hybrid DFT (HSE06) gives Sn6SeTe5 (space group C2/m) a calculated min. direct gap of 0.238 eV.

DFT (PBEsol) predicts that Al₅AsPSb₃ (space group R3m) has an E_form of -0.22 eV/atom.

DFT (r2SCAN) predicts that AuRhSc₂ (space group P4/mmm) has a calculated density of 9.007 g/cm3, a nearest-neighbor distance averaged over all atoms of 2.836 Å, a unit cell dimension a of 3.263 Å, a lattice parameter c of 6.750 Å and a mean bond length between the Au site and its 14 nearest neighbours of 3.075 Å.

HSE06+D3(BJ) gives SSe₂Si₂Te (space group Cm) a min. optical phonon freq. at Γ (imag. as negative) of 61.11 cm^-1.

DFT (LDA) predicts that Ag₂Hf (space group P4/nmm) has a cell volume per atom of 17.5 Å³ per atom.

DFT (PBEsol) gives Al₂MnSi (space group P6₃/mmc) (remark: without LO-TO splitting) a highest Γ-point phonon frequency of 411 cm^-1.

Experiment gives unstrained BNaO2 (R-3c) a refractive index of 1.57 (at 589 nm, middle principal value). HSE06+BSE gives BNaO₂ (space group Cmc2₁) (uniaxial [010] strain of +1.5%) a binding energy of the first direct exciton of 1.362 eV, a lowest bright exciton energy of 4.607 eV and a 589 nm refractive index with excitonic contributions included of 1.584.

DFT (PBEsol) predicts that AgCu₃Nb₆ (space group Amm2) (remark: without LO-TO splitting) has a highest Γ-point phonon frequency of 252 cm^-1.

PET-OMat-S (machine-learned potential) predicts that Ag₂Cu₃Ge (space group R3̄m) has a Hill shear modulus of 37.44 GPa, a Hill Young's modulus EH of 100.4 GPa, an elastic stiffness constant C11 of 148.9 GPa, an elastic stiffness constant C12 of 81.31 GPa, an elastic stiffness constant C13 of 75.86 GPa and an elastic stiffness constant C33 of 188.9 GPa.

SCAN gives NbScSe₄ (space group C2/m) (remark: doubtful: it includes the strain energy of another functional's geometry) an E_form of -1.06 eV/atom.

optB86b-vdW predicts that MoTa₂W₄ (space group R3̄m) has a D(E) averaged from about 0.2 eV below to about 0.2 eV above EF of 0.398 states/eV per atom.

OFR2 gives Ag₂Al₃Cu₃ (space group R32) a calculated bandgap energy of 0.00 eV.

hybrid DFT (HSE06) predicts that Au₆In (space group P4/mmm) (in the Au₆Ag lattice) has a calculated bandgap energy of 0.00 eV.

MACE-MPA-0+D3(BJ) (machine-learned potential) gives H₂ILu (space group R3̄m) a cell volume per atom of 16.2 Å³ per atom.

rVV10 gives SiSbTe3 (space group P21/m) a cell volume per atom of 31.2 Å³ per atom.

DFT (r2SCAN) gives CuLa₂LiO₂Se₂ (space group P4̄m2) (in the LiLa₂CuO₂S₂ lattice) a min. optical phonon freq. at Γ (imag. as negative) of 83.96 cm^-1, an average high-frequency dielectric constant of 6.340 and a directionally averaged long-wavelength refractive index of 2.518.

OFR2 gives CHf₂N₃Nb₂ (space group Pmmm) an E_form of -1.48 eV/atom.

hybrid DFT (HSE06) predicts that BCu₂InS₄ (space group I4̄) has a calculated bandgap energy of 2.48 eV.

PET-OMat-S (machine-learned potential) gives CaMgAl (space group P-62m) an E_form of -0.15 eV/atom.

DFT (r2SCAN) gives AuInNiPd (space group Pmmm) (ε_biax = -2% in the (001) plane) a unit cell dimension a of 3.710 Å, a unit cell dimension b of 3.929 Å, a lattice parameter c of 4.192 Å, a calculated density of 12.96 g/cm3, a nearest-neighbor distance averaged over all atoms of 2.702 Å and a smallest first-neighbour distance of gold of 2.702 Å.

DFT (PBEsol) gives CdMg₃O₄ (space group Cmmm) an E_form of -2.29 eV/atom.

CAM-B3LYP predicts that NaHS (space group P21/m) (remark: without LO-TO splitting) has a highest Γ-point phonon frequency of 2709 cm^-1.

DFT (PBEsol) gives AgAlCaTe₃ (space group P1) an average electron effective mass of 0.18 m0.

DFT (r2SCAN) gives GaIr₂Mg (space group P4/mmm) a unit cell dimension a of 4.286 Å, a lattice parameter c of 3.059 Å, a calculated density of 14.14 g/cm3, a nearest-neighbor distance averaged over all atoms of 2.633 Å, a smallest first-neighbour distance of magnesium of 2.633 Å and a first-shell Mg bond distance (max.) of 2.633 Å.

DFT (r2SCAN) predicts that MgSe₂Zn (space group R3m) (under 3 GPa) has a directionally averaged lattice thermal conductivity κL at 300 K of 14.06 W/m·K, a κph(300 K) perpendicular to the c axis of 14.60 W/m·K, a lattice thermal conductivity in the c direction at 300 K of 12.96 W/m·K and an average lattice thermal conductivity of the isotopically pure crystal at 300 K of 14.84 W/m·K.

DFT (r2SCAN) predicts that AgAuBaF₆ (space group C2) has a cell volume per atom of 17.3 Å³ per atom.

HSEsol gives Ag₂BGaSe₄ (space group I4̄) (in the Ag₂InBSe₄ lattice) a calculated min. direct gap of 1.569 eV.

BLYP predicts that CoF₆Na (space group R3̄) has a calculated bandgap energy of 0.00 eV.

mBEEF gives AcCuO₆Te (space group P312) (sheared by +1.2% between the [112̄0] and [0001] axes) a largest local spin magnetic moment μ_spin of 0.991 μ_B.

PET-OMAD-S (machine-learned potential) gives Co₂Si₂Sn (space group P3̄m1) a bulk modulus B0 of 155 GPa.

DFT (PBEsol) gives LaPd₄Zn (space group Cmmm) (ε_biax = -4.5% in the (100) plane) (remark: without LO-TO splitting) a highest Γ-point phonon frequency of 285 cm^-1.

DFT (PBEsol) predicts that Mo2WAl (space group P4/mmm) (on the lattice of Ti2WAl) has a calculated bandgap energy of 0.00 eV.